rev-vdW-DF2 predicts that InGa3Se3S (space group P3m1) (+2% biaxial strain in the (0001) plane) has a mean atomic volume of 26 Å^3/atom.

MACE-MPA-0 (machine-learned potential) gives InGaO3 (space group R-3) (-0.8% biaxial strain in the (0001) plane) an E_strain of 1.622 meV atom⁻¹ and an average in-plane normal stress (+ tensile, − compressive) of -2.836 GPa.

HSE06 gives a sheet of ZrSn3S8 (-2.4% biaxial strain in its plane) an EA of 5.5 eV.

PBE+D3(BJ) predicts that W2MoVS8 (space group Pmm2) (-3% biaxial strain in the (010) plane) has an a-axis lattice constant of 3.057 Å, a unit cell dimension b of 12.03 Å, a unit-cell parameter c of 5.299 Å, a density of 6.571 g/cm³, a nearest-neighbor distance averaged over all atoms of 2.362 Å and a shortest V nearest-neighbour distance of 2.326 Å.